Computed values

Ge₄Ga₄Bi₄Se₃S (P3m1) | r²SCAN+D3(BJ) | average electron effective mass 0.56 mₑ
Ga2AlP2Sb (Cm) | GGA-PBEsol | average electron effective mass 0.24 mₑ
Mo3WO12 (Cm) | vdW-DF-C09 (remark: doubtful) | average electron effective mass 0.87 mₑ
ScAl₅N₆ (P31m) | r²SCAN | average electron effective mass 1.05 mₑ
InGaCrAlO6 (R3) | r²SCAN | average electron effective mass 0.37 mₑ
Hg6AsP3Cl4 (P1) | vdW-DF-C09 | average electron effective mass 0.37 mₑ
Bi2Se2Te (R3m), sheet, 1 layer | rVV10 | average electron effective mass 0.10 mₑ
LaBi₂Sc₃O₉ (Cm) | LDA | average electron effective mass 0.96 mₑ
BaSe₂S (P4̄2₁m) | mTASK | average electron effective mass 0.76 mₑ
Sb₂SSeI₂ (Pm), isolated sheet, 2L | TASK | average electron effective mass 0.39 mₑ
CuNbO₃ (R3̄) | TASK | average electron effective mass 2.42 mₑ
BaSb₂B₂O₇ (R32) | HSE | average electron effective mass 0.63 mₑ